DFT results

| Formula | Symmetry | Case | Theory | Result |
|---|---|---|---|---|
| LaRuAl4 | Pmma | - | r2SCAN | quadrupole coupling size (Ru) 32.2 MHz; highest NQR line (Ru) 9.18 MHz |
| CuP | Cmcm, no. 63 | - | r2SCAN | unscreened plasma energy of free electrons 6.13 eV; least unscreened plasma energy over polarisations 5.47 eV; lowest plasmon 18.05 eV; sunlight absorbed by an opaque piece 44 %; daylight through a 10 nm film 41 %; width of hyperbolic range 0.00 eV |
| Bi2Pd2HfMg | I-42d, no. 122 | - | r2SCAN | plasma frequency 0.32 eV; rms Fermi velocity 2.43 ×10⁵ m/s; lowest plasma frequency 0.26 eV; highest plasma frequency 0.35 eV |
| Bi4Th3La | Cmmm, no. 65 | - | r2SCAN+rVV10 | nearest neighbours (Th–Bi) 3.23 Å; nearest neighbours (La–Bi) 3.26 Å |
| C12H16K2N12O16Zn | C2/m, no. 12 | - | r2SCAN+rVV10 | electrons per atom (filled shells, O 2p) 4.8; band centre from the valence band top (filled shells, O 2p) -2.80 eV; electrons per atom (filled shells, N 2p) 4.0; band centre from the valence band top (filled shells, N 2p) -4.91 eV; electrons per atom (filled shells, H 1s) 0.4; band centre from the valence band top (filled shells, H 1s) -7.13 eV |
| CuYbCs2Cl6 | Fm-3m, no. 225 | - | r2SCAN+rVV10 | states at Fermi level with spin-orbit coupling 0.57 per eV per atom |
| HfCu2Sr2S5 | C2/m, no. 12 | - | r2SCAN + spin-orbit coupling | r2SCAN gap with the coupling 0.40 eV |
| Bi2Y3Se | Immm, no. 71 | - | r2SCAN+rVV10 | states at Fermi level with spin-orbit coupling 0.33 per eV per atom |
| Cr3NiO6 | R3, no. 146 | - | HSE06 | calculated least direct gap 1.62 eV |
| ordered NbSe0.5S1.5 | P3m1, no. 156 | - | r2SCAN+rVV10 | plasma frequency 1.71 eV; rms Fermi velocity 2.14 ×10⁵ m/s; resistivity times mean free path 45.0 ×10⁻¹⁶ Ω m²; lowest plasma frequency 1.23 eV; highest plasma frequency 1.91 eV; resistivity times mean free path along best axis 38.1 ×10⁻¹⁶ Ω m² |
| YAgIn | P63/mmc | - | r2SCAN | states at the Fermi level per eV per atom of its element (Y 4d) 0.94; states at the Fermi level per eV per atom of its element (Ag 4d) 0.091; states at the Fermi level per eV per atom of its element (In 5s) 0.017; states at the Fermi level per eV per atom of its element (In 5p) 0.50 |
| Rh2Ir2Cu | P-3m1 | 193Ir Mössbauer spectrum | r2SCAN | isomer shift against Ir metal (Ir) 0.24 mm/s |
| Fe3GeN | P-4m2, no. 115 | - | r2SCAN | field gradient Vzz (Ge) 0.55 ×10²¹ V/m²; field gradient's asymmetry (Ge) 0.00; quadrupole coupling size (Ge) 2.62 MHz; highest NQR line (Ge) 0.436 MHz; field gradient Vzz (N) -0.09 ×10²¹ V/m²; field gradient's asymmetry (N) 0.00 |
| Pd6NbMg | P4/mmm, no. 123 | - | r2SCAN | unscreened plasma energy of free electrons 3.46 eV; least unscreened plasma energy over polarisations 2.36 eV; lowest plasmon 8.94 eV; sunlight absorbed by an opaque piece 39 %; daylight through a 10 nm film 12 %; width of hyperbolic range 0.07 eV |
| Ca6Si6O19H2 | P-1, no. 2 | - | r2SCAN | mean Bader basin volume (Ca) 12.3 Å³; mean Bader basin volume (H) 2.7 Å³; mean Bader basin volume (Si) 2.8 Å³; mean Bader basin volume (O) 17.8 Å³ |
| Cu2Se | C2/m, no. 12 | - | r2SCAN+rVV10 | absorption of a small sphere in water (400 to 700 nm) 14 μm²/μm³; absorption of a small sphere in water (700 to 1350 nm) 2.6 μm²/μm³ |
| Ta2MgN3 | P63/mcm, no. 193 | - | r2SCAN | interband ε2 (0.5 eV) 3.6; interband ε2 (0.75 eV) 3.4; interband ε2 (1 eV) 4.0; interband ε2 (1.25 eV) 5.3; interband ε2 (1.5 eV) 9.1; interband ε2 (2 eV) 16 |
| BaTlO2Br | Cmcm, no. 63 | - | r2SCAN | quadrupole coupling size (O) 10.5 MHz; highest NQR line (O) 3.16 MHz |
| Sn5InSe6 | C2/m, no. 12 | - | r2SCAN+rVV10 | reflectance (450 nm) 66 %; reflectance (550 nm) 59 %; reflectance (633 nm) 56 %; reflectance (650 nm) 55 % |
| Cu2Ca3Ge2 | Pbcm, no. 57 | - | r2SCAN | energy of formation -0.51 eV per atom |
| CoRb2Cl5 | P2/m, no. 10 | - | r2SCAN+U+rVV10 | volume 28.5 Å³ per atom |
| C24H26CuO4 | P-1, no. 2 | - | r2SCAN+rVV10 | mean Bader basin volume (Cu) 10.9 Å³; mean Bader basin volume (H) 6.6 Å³; mean Bader basin volume (C) 9.9 Å³; mean Bader basin volume (O) 14.6 Å³ |
| ZrCa2O4 | Pbam, no. 55 | - | r2SCAN | mean Bader basin volume (Ca) 11.7 Å³; mean Bader basin volume (Zr) 10.2 Å³; mean Bader basin volume (O) 14.8 Å³ |
| Cr4OF11 | P-1, no. 2 | - | r2SCAN+U | net moment 0.69 μB per atom |
| Zn2PdTi3 | Pmmm, no. 47 | - | r2SCAN | field gradient Vzz (Pd) 1.86 ×10²¹ V/m²; field gradient's asymmetry (Pd) 0.38; quadrupole coupling size (Pd) 29.7 MHz; highest NQR line (Pd) 8.66 MHz; field gradient Vzz (Zn) -4.82 ×10²¹ V/m²; field gradient's asymmetry (Zn) 0.07 |
| DySr2NaF8 | I-4m2, no. 119 | - | r2SCAN | electron mass (in the ab plane) 0.55 m_e; electron mass (along c) 0.54 m_e |
| PaCrPtO6 | P-31c, no. 163 | - | r2SCAN | electrons per atom (filled shells, Pa 5f) 1.6; band centre from the valence band top (filled shells, Pa 5f) -2.49 eV; electrons per atom (filled shells, O 2p) 4.7; band centre from the valence band top (filled shells, O 2p) -3.41 eV |
| PdTlLiF6 | P42nm, no. 102 | - | r2SCAN | electron density of states mass 0.70 m_e; effective density of conduction states at 300 K 1.5e+19 per cm³; distance to the next conduction band of its spin 0.32 eV; hole mass 18 m_e; hole density of states mass 14 m_e; effective density of valence states at 300 K 1.3e+21 per cm³ |
| IrCoY | Imma, no. 74 | - | r2SCAN | interband ε2 (3 eV) 15; interband ε2 (5 eV) 8.1 |
| Fe2YLaSi2 | P4mm, no. 99 | - | r2SCAN | electrons per atom (filled shells, Fe 3d) 6.8; band centre from the Fermi level (filled shells, Fe 3d) -2.52 eV; electrons per atom (filled shells, Si 3p) 3.2; band centre from the Fermi level (filled shells, Si 3p) -2.99 eV |
| ZnCu4Rh | C2/m, no. 12 | - | r2SCAN | nearest neighbours (Cu–Zn) 2.53 Å; nearest neighbours (Cu–Cu) 2.54 Å; nearest neighbours (Rh–Zn) 2.55 Å |
| VTa2Mg2O8 | C2/c, no. 15 | - | r2SCAN+U | shear modulus 69.9 GPa; Young's modulus 182 GPa; Poisson ratio 0.30; density 6.70 g/cm³; hydrostatic bulk modulus 152 GPa; universal anisotropy index 0.26 |